formula & system & method & remark & solution energy (taking up fluorite CeO2 and giving off monoclinic HfO2) [eV per Ce] & magnitude of the change on doping in the vacuum-level step [eV] \\
\hline
free-standing HfO₂ slab (parent phase: polar orthorhombic Pca21, orientation: (100), cation layers: 6) & polar axis c, unpassivated 1×2 cell, 1 Ce replacing Hf in a 51 Å² cell, dopants at mid-thickness & PBEsol on r2SCAN+rVV10 geometries & not checked against measurements & 0.626 & 0.09 \\